Simulation summary

Formula, Symmetry, Case, Theory, Remark, Result
Ti2WSi2(101) surface, P4/mbm, film thickness 10.6 Å, HSE, -, density of states N(E) averaged over approximately E_F ± 0.2 eV 0.343 states/eV per atom
Nb4Au, C2/m, "(100) surface, 13.4 Å film", GGA-PBEsol, -, density of states N(E) averaged over approximately E_F ± 0.2 eV 1.178 states/eV per atom
inverse Heusler Fe2CoSi(110) surface, -, film thickness 5.9 Å, r²SCAN, -, density of states N(E) averaged over approximately E_F ± 0.2 eV 0.600 states/eV per atom; spin polarization near the Fermi level -40.74 %; maximum spin magnetic moment on a single atom 2.998 Bohr magnetons
TiCoNi2Al2, Cmmm, "(010) surface, 12.4 Å film", optPBE-vdW, -, density of states N(E) averaged over approximately E_F ± 0.2 eV 0.496 states/eV per atom
orthorhombic copper germanium selenide(010) surface, -, film thickness 17.5 Å, GGA-PBEsol, -, density of states N(E) averaged over approximately E_F ± 0.2 eV 0.141 states/eV per atom
Ru2PtNiAl4(110) surface, P4/mmm, film thickness 4.3 Å, r²SCAN, doubtful, density of states N(E) averaged over approximately E_F ± 0.2 eV 0.732 states/eV per atom
CaY2O2(100) surface, I4/mmm, film thickness 3.9 Å, GGA-PBEsol, doubtful, density of states N(E) averaged over approximately E_F ± 0.2 eV 0.988 states/eV per atom
PaO2, Fm-3m, "(110) surface, 5.7 Å film", HSE, -, density of states N(E) averaged over approximately E_F ± 0.2 eV 0.594 states/eV per atom
YCo2BGe, I4mm, -, GGA-PBEsol, -, density of states N(E) averaged over approximately E_F ± 0.2 eV 0.470 states/eV per atom; modulus of rigidity (Hill average) 98.85 GPa; Young's modulus E in the Hill approximation 241.6 GPa; elastic stiffness coefficient c11 294.1 GPa; elastic stiffness coefficient c12 112.9 GPa; elastic stiffness coefficient c13 99.97 GPa
Zr2VC, P63/mmc, "(10-10) surface, 11.1 Å film", GGA-PBEsol, doubtful, density of states N(E) averaged over approximately E_F ± 0.2 eV 0.884 states/eV per atom; spin polarization near the Fermi level 5.50 %
Ag3In, Pmmn, "(100) surface, 9.4 Å film", GGA-PBEsol, -, density of states N(E) averaged over approximately E_F ± 0.2 eV 0.368 states/eV per atom
CaMg2Cu4, -, "(100) surface slab, ~8 Å thick, indexed on the ordered crystal's axes, outermost Cu replaced by Ag", optB88-vdW, doubtful, density of states N(E) averaged over approximately E_F ± 0.2 eV 0.274 states/eV per atom
MoIr(110) surface, P4/mmm, film thickness 7.7 Å, LDA, -, density of states N(E) averaged over approximately E_F ± 0.2 eV 1.058 states/eV per atom
ScAgGa, P63/mmc, -, r²SCAN, -, density of states N(E) averaged over approximately E_F ± 0.2 eV 0.654 states/eV per atom
LuSn2(001) surface, Cmcm, film thickness 8.5 Å, BEEF-vdW, -, density of states N(E) averaged over approximately E_F ± 0.2 eV 0.562 states/eV per atom
NbMo4(100) surface, I4/m, film thickness 7.1 Å, HSE, -, density of states N(E) averaged over approximately E_F ± 0.2 eV 0.764 states/eV per atom